- trigonal GaSnSe3 [P-31m], +1.5% (0001) biaxial strain, out-of-plane dimension fixed: r²SCAN+D3(BJ) strain energy per atom 5.149 meV per atom, average in-plane stress (tensile positive) 2.039 GPa
- tetragonal SrMoSe4 [I4_1/a]: PET-MAD-S 1.6+D3(BJ) (machine-learned potential) atomic volume 28.7 Å³/atom